Simulation summary

r2SCAN run on ordered SnS0.75Se0.5Te0.75 (Cm), gallium atom occupying a tin lattice site (next to 3 S, 2 Se and 1 Te), 1 in 8 finished: substitutional energy = 0.11 eV
r2SCAN run on ordered TiSi0.5Ge1.5 (C222), gallium atom occupying a silicon lattice site, 1 in 6 finished: cell parameter a = 4.983 angstrom, b-axis length = 8.535 angstrom, length of lattice vector c = 8.719 angstrom, doped-site bond distance d_avg, averaged over the 10 nearest neighbours = 2.773 angstrom, atomic volume change ΔΩ/Ω0 = 0.639 %